Calculated properties

AgGaP2Se6 [P-31c]
functional: r²SCAN+SOC
valence-band spin-splitting energy: 0.00 meV
valence-band spin-splitting coefficient α: 0.00 eV Å
conduction-band spin splitting Δc: 0.00 meV
spin-splitting parameter α of the conduction band: 0.00 eV Å

GeS2TeY4 [P2/m, No. 10]
functional: HSE06
calculated band gap Eg: 0.00 eV

CaGaGe2Pd [I-4m2, No. 119]
functional: r2SCAN
Ca 3d projected DOS at the Fermi level (states/eV per Ca atom): 0.24
Pd 4d projected DOS at the Fermi level (states/eV per Pd atom): 0.21
Ga 4s projected DOS at the Fermi level (states/eV per Ga atom): 0.083
Ga 4p projected DOS at the Fermi level (states/eV per Ga atom): 0.10
Ge 4s projected DOS at the Fermi level (states/eV per Ge atom): 0.042
Ge 4p projected DOS at the Fermi level (states/eV per Ge atom): 0.24

Au6Ba14Rh3 [Cm, No. 8]
functional: r2SCAN
Ba 5d projected DOS at the Fermi level (states/eV per Ba atom): 0.69
Rh 4d projected DOS at the Fermi level (states/eV per Rh atom): 0.16
Au 5d projected DOS at the Fermi level (states/eV per Au atom): 0.027